Formula; Space group; Case; Method; Remark; Result
Bi3SbTe6; R-3m, #166; -; HSE06 + SOC; -; undoped Seebeck coefficient (900 K) 11 μV/K
ZnAu2Ag; Immm, #71; gold-197 Mössbauer spectra; r2SCAN; -; "quadrupole splitting (Au) -0.79 mm/s; field gradient Vzz (Au) -7.03 ×10²¹ V/m²; field gradient's asymmetry (Au) 0.59"
CsNiIrF6; Imma; 193Ir Mössbauer spectrum; r2SCAN; -; "quadrupole splitting (Ir) 1.82 mm/s; field gradient Vzz (Ir) 11.8 ×10²¹ V/m²; field gradient's asymmetry (Ir) 0.04"
amorphous aluminum-hafnium-oxygen (25 at.% Al, 12.5 at.% Hf and 62.5 at.% O); -; Cr at the Al position (Cr_Al); HSE06; "this method missed its lab check; a learned potential made the glass"; standard deviation over sites of the vertical level above valence band (charge +3 to +2) 0.28 eV
LiOsO3; R-3c; -; r2SCAN; -; "quadrupole coupling size (Os) 62.1 MHz; highest NQR line (Os) 31.1 MHz"
CdAg4Ge2S7; Cc, #9; -; r2SCAN; -; "rms displacement at 298 K (Ge, a) 0.106 Å; rms displacement at 298 K (Ge, b) 0.108 Å; rms displacement at 298 K (Ge, c) 0.110 Å; rms displacement at 298 K (S, a) 0.134 Å; rms displacement at 298 K (S, b) 0.139 Å; rms displacement at 298 K (S, c) 0.129 Å"
Sn2BaO3; C2/c, #15; F at the O position (F_O), site 4e at 0 0.63 0.25, in the growth that favours it most; r²SCAN with HSE06 band edges; -; formation energy with Fermi level at valence band top (charge +1) 0.05 eV
Cs2TeBr2F4; I4/mmm, #139; -; r²SCAN+rVV10 shifted to the HSE06 gap; -; Abbe number 7.9
Ga3O3(PO4); R3m; S on O's site, site 9b at 0.21 0.79 0.77, in the growth that favours it most; r²SCAN with HSE06 band edges; further charges may be stable; formation energy with Fermi level at valence band top (charge +1) -0.31 eV
cubic La2O3; Ia-3, #206; mobile holes (h⁺); r²SCAN + SOC; -; highest power factor over relaxation time (900 K) 6.9 ×10¹⁰ W/(m K² s)
Ni15Mg2La2; R-3m, #166; -; r²SCAN + SOC; -; "orbital moments (spins along c, La) -0.009 μB; orbital moments (spins along a, La) -0.007 μB"
Cs2NiFe(CN)6; Fm-3m; at 300 K; r2SCAN; -; "four phonon percent of heat carrying phonons scattering 16; tunnelling percent of conductivity 15"
Na3ScF6; P21/c; holes; r²SCAN + SOC; The holes are so heavy that they may hop rather than move in bands, which the calculation assumes; "highest power factor over relaxation time (300 K) 4.2 ×10¹⁰ W/(m K² s); highest power factor over relaxation time (600 K) 5.5 ×10¹⁰ W/(m K² s); highest power factor over relaxation time (900 K) 6.7 ×10¹⁰ W/(m K² s)"
IrNi4Co4; I4/mmm, #139; -; r²SCAN + SOC; -; "magnetic anisotropy constant -1.08 MJ/m³; magnetic anisotropy energy -0.084 meV per magnetic atom"
PtNi3Co4; Pmma, #51; -; r²SCAN + SOC; -; "orbital moments (spins along c, Pt) 0.093 μB; orbital moments (spins along b, Pt) 0.096 μB"
Rb2MoO6Se; Pnma, #62; at 300 K; r2SCAN; -; lattice thermal conductivity (a) 1.3 W/(m K)
Co12CaB6; R-3m, #166; -; r²SCAN + SOC; -; "magnetic anisotropy constant 0.057 MJ/m³; magnetic anisotropy energy 0.0055 meV per magnetic atom; magnetic anisotropy field 0.22 T; magnetic hardness parameter 0.41; bound on the energy product 76 kJ/m³"
ZnAuIrHf; I-4m2, #119; -; r2SCAN; -; "field gradient Vzz (Hf) -5.41 ×10²¹ V/m²; quadrupole coupling size (Hf) 441 MHz; highest NQR line (Hf) 94.4 MHz; field gradient Vzz (Ir) -17.0 ×10²¹ V/m²; field gradient's asymmetry (Ir) 0.00"
Au3Ni4YO12; Im-3, #204; gold-197 Mössbauer spectra; r2SCAN; -; "quadrupole splitting (Au) -1.28 mm/s; field gradient Vzz (Au) -12.0 ×10²¹ V/m²; field gradient's asymmetry (Au) 0.21"
RhTiAs; F-43m, #216; free carriers (electrons); HSE06 + SOC; -; "Seebeck coefficient at 600 K (doping 1e+18 per cm³) -767 μV/K; Seebeck coefficient at 600 K (doping 1e+19 per cm³) -569 μV/K; Seebeck coefficient at 600 K (doping 1e+20 per cm³) -378 μV/K; Seebeck coefficient at 600 K (doping 1e+21 per cm³) -222 μV/K"
HfAu6Zn6; P6/mmm; -; r2SCAN; -; "field gradient Vzz (Hf) 7.09 ×10²¹ V/m²; quadrupole coupling size (Hf) 578 MHz; highest NQR line (Hf) 124 MHz"
stannite-type HgCu2SiTe4; -; Cu vacancy (V_Cu); DD-RSH-CAM; -; "transition level above valence band (0/-1) 0.02 eV; transition level below conduction band (0/-1) 1.09 eV"
GaIrNb; P-6m2, #187; -; r2SCAN; -; "field gradient Vzz (Ir) 11.8 ×10²¹ V/m²; field gradient's asymmetry (Ir) 0.00"
a-Se0.68Sb0.23As0.09; -; -; HSE06; "a learned potential made the glass; the network and its density may be an artifact of the potential"; computed gap without tail states 1.929 eV
GdNO5H2; P21, #4; -; r²SCAN+rVV10; -; "rms displacement at 298 K (H, a) 0.167 Å; rms displacement at 298 K (H, b) 0.184 Å; rms displacement at 298 K (H, c) 0.126 Å; rms displacement at 298 K (O, a) 0.119 Å; rms displacement at 298 K (O, b) 0.114 Å; rms displacement at 298 K (O, c) 0.101 Å"
Al3FeTi3Ge2; P-62m, #189; -; r²SCAN + SOC; -; "orbital moments (spins along c, Fe) 0.025 μB; orbital moments (spins along a, Fe) 0.033 μB"
Co2Ni5Ir; Immm; -; r2SCAN; -; "field gradient Vzz (Ir) 10.4 ×10²¹ V/m²; field gradient's asymmetry (Ir) 0.99"
Sr2Au2Al; C2/c; 197Au Mössbauer spectrum; r2SCAN; -; "quadrupole splitting (Au) 2.78 mm/s; field gradient Vzz (Au) 26.0 ×10²¹ V/m²; field gradient's asymmetry (Au) 0.19"
α-GeTe; -; -; LDA; -; "elastic constant C33 60.1 GPa; elastic constant C44 44.6 GPa; elastic constant C66 46.9 GPa"
a-Se0.53Te0.3As0.17; -; -; r2SCAN; -; static dielectric constant 15.372
MgAlON; Pca21; -; r2SCAN; signs depend on the cell's orientation; second-harmonic coefficient (d31) -0.21 pm/V
Ga2ZnTe3S; P1, #1; -; r²SCAN+rVV10; -; "rms displacement at 298 K (Zn, a) 0.119 Å; rms displacement at 298 K (Zn, b) 0.116 Å; rms displacement at 298 K (Zn, c) 0.121 Å; rms displacement at 298 K (Ga, a) 0.109 Å; rms displacement at 298 K (Ga, b) 0.111 Å; rms displacement at 298 K (Ga, c) 0.104 Å"